Simulation summary

According to r²SCAN, orthorhombic zinc monoarsenide has an elastic stiffness C44 of 31.1 GPa, an elastic stiffness C55 of 57.5 GPa and an elastic stiffness C66 of 47.6 GPa.

According to r²SCAN, Zr3Cr2Mn7 in R-3m has an elastic stiffness C11 of 205 GPa, an elastic stiffness C12 of 31.2 GPa, an elastic stiffness C13 of 26.1 GPa, an elastic stiffness C33 of 168 GPa, an elastic stiffness C44 of 59.5 GPa and an elastic stiffness C14 of 1.1 GPa.

According to r²SCAN, Hf3TiFe8 in R3m has an elastic stiffness C11 of 287 GPa, an elastic stiffness C12 of 89.1 GPa, an elastic stiffness C13 of 79.2 GPa, an elastic stiffness C33 of 296 GPa, an elastic stiffness C44 of 87.7 GPa and an elastic stiffness C14 of -14.3 GPa.

At the r²SCAN+U level, VOF2 in P1 shows an elastic stiffness C11 of 75.3 GPa, an elastic stiffness C12 of -31.3 GPa, an elastic stiffness C13 of 22.6 GPa, an elastic stiffness C22 of 82.0 GPa, an elastic stiffness C23 of 30.1 GPa and an elastic stiffness C33 of 131 GPa.

At the r²SCAN+U level, Ba2Ti13O22 in P21 shows an elastic stiffness C44 of 86.7 GPa, an elastic stiffness C55 of 81.5 GPa, an elastic stiffness C66 of 85.4 GPa, an elastic stiffness C15 of -2.1 GPa, an elastic stiffness C25 of 0.0 GPa and an elastic stiffness C35 of -7.4 GPa.

At the r²SCAN level, Ba₂CaUO₆ in P2₁/c, #14 shows an elastic stiffness C46 of 2.7 GPa.

According to r²SCAN+rVV10, BaAgSn2S6 in C2/c (remark: elastically unstable) has an elastic stiffness C46 of 2.5 GPa.

At the r²SCAN level, Au₄Sn₃ in I4̄3d, #220 shows an elastic stiffness C11 of 90.4 GPa, an elastic stiffness C12 of 86.3 GPa and an elastic stiffness C44 of 12.6 GPa.

At the r²SCAN level, ordered W₀.₃₇₅Mo₀.₆₂₅ in Pmm2, #25 shows an elastic stiffness C44 of 171 GPa, an elastic stiffness C55 of 121 GPa and an elastic stiffness C66 of 123 GPa.

At the r²SCAN+U+rVV10 level, Co(H3PO4)2(H2PO4)2 in P-1 shows an elastic stiffness C11 of 67.8 GPa, an elastic stiffness C12 of 34.5 GPa, an elastic stiffness C13 of 19.6 GPa, an elastic stiffness C22 of 83.1 GPa, an elastic stiffness C23 of 17.4 GPa and an elastic stiffness C33 of 46.0 GPa.

According to r²SCAN, K3CaHP2O8 in C2/m has an elastic stiffness C46 of -7.5 GPa.

At the r²SCAN level, HfMnP in Pnma, #62 shows an elastic stiffness C11 of 323 GPa, an elastic stiffness C12 of 144 GPa, an elastic stiffness C13 of 80.3 GPa, an elastic stiffness C22 of 302 GPa, an elastic stiffness C23 of 108 GPa and an elastic stiffness C33 of 309 GPa.